Simulation summary

| formula | symmetry | method | remark | mixing energy relative to RbCdF₃ and KCdF₃ in the Pm-3m structure [meV atom⁻¹] |
|---|---|---|---|---|
| KRbCd2F6 | Fm-3m | PET-MAD-S 1.6 (machine-learned potential) | doubtful: the cell and its end members may not have kept one structure | 0.686 |